DFT results

the H-decorated V_O near the interface of SiO2 on Si0.75Ge0.25(001) strained to match Si (1.8 Å into the amorphous SiO2 from interface 1) was studied in DFT-HSE06 (remark: one site in one model; its depth differs with its charge; not checked against measurements), where its binding energy (positive if bound) relative to interstitial H 5.4 Å into the amorphous SiO2 (Fermi level at mid-gap of Si0.75Ge0.25) equals 1.24 eV and its binding energy (positive if bound) relative to interstitial H 5.4 Å into the amorphous SiO2 (Fermi level at the CBM of Si0.75Ge0.25) equals 1.07 eV.